{"compound": "tetragonal Li2B4O7", "space_group": "I4_1cd, tetragonal", "method": "B3LYP", "calculated Eg (direct) [eV]": 7.69, "measured": "optical gap = 7.3 eV (absorption edge)"}
{"compound": "cubic Tl3TaS4", "space_group": "I-43m, cubic", "method": "DFT-HSE06", "calculated Eg (direct) [eV]": 3.43, "measured": "optical gap = 2.6 eV (optical transmittance edge)"}